TiCo4Al3 in I4/mmm, at 9 GPa | GAM | calculated band gap: 0.0 eV